DFT results

According to r2SCAN on HSE06 geometries, the Zn-Al pair (Zn_Ga–Al_Ga) in IGZO (P2/m) (Ga and Zn ordered in rows, charge 0, spin 1/2, about Cs symmetry, nucleus: Ga with 5 O at 1.88 to 2.19 Å, 4.06 Å from the atom with the most spin, mean of 2 alike) has an e²qQ/h for ⁶⁹Ga of 11.1 MHz and a spin density integrated over the atom's Voronoi cell of 0.000 electrons.
According to r2SCAN+rVV10, the etch step (*O)Si(OH)3 + H3PO4(g) → *OH + Si(OH)3(OPO(OH)2)(g) (H3PO4 breaking the last Si-O back bond; once the site has reacted with 2 H2O) on α-cristobalite SiO2(101) with 4.9 single silanols per nm² (1.63 nm² cell) (remark: this method missed its lab check on barriers; a better way to the gas may need less) has a max(E_later − E_earlier) over all pairs of states on the reaction pathway, desorption included of 1.94 eV.